Computed values

Calculations on Bi2Pd2TeSe (P2_1) with DFT (LDA) (remark: doubtful: it includes the strain energy of another functional's geometry) yield a ΔE_mix vs. P213 PdBiSe and P213 PdBiTe of 11.25 meV per atom.